compound	space group	functional	theoretical electronic band gap [eV]
trigonal KAgPtF₆	#149	HSE06	4.12